Compound & System & Functional & Remark & Result \\
\hline
ZrSSe (Se-Zr-S from the bottom) on GaSe bilayer in AbbA BaC stacking & stacking order: bottom → top, anions: uppercase, in-plane lattices: strained to match & rev-vdW-DF2 & not checked against measurements; sensitive to the choice of valence shells & interlayer spacing between the facing atomic planes 3.203 Å \\
parallel bilayer of GaSe-type AlS on GaS in AbbA BccB stacking & stacking order: bottom → top, anions: uppercase, in-plane lattices: strained to match & r2SCAN+rVV10 & not checked against measurements & interlayer spacing between the facing atomic planes 3.231 Å; electrostatic potential step (vacuum above minus below) 28.2 mV; interlayer shear mode of rigid layers 17.8 cm-1; interlayer breathing mode of rigid layers 34.4 cm-1; electron transfer from the lower layer to the upper -0.48 ×10¹² cm⁻² \\